Calculated properties

| crystal | case | method | remark | bond length averaged over the stretching bonds [angstrom] |
|---|---|---|---|---|
| hydroxylated m-HfO2(-111) surface (OH coverage: 2.3 nm⁻² terminal, 2.3 nm⁻² bridging) | band of the Hf-O stretch of OH bonded to two Hf (mixed with the bend of OH bonded to two Hf; antisymmetric Hf-O stretch of O bonded to four Hf; the higher in wavenumber of 2 such; one mode per cell) at the reacting site after the step O-HfCl3* + H2O → O-HfCl2(OH)* + HCl (earlier: HfCl4 binds at O-H and loses Cl as HCl), 1.3 nm² per periodic cell | rev-vdW-DF2 | the product may have lower forms | 2.070 |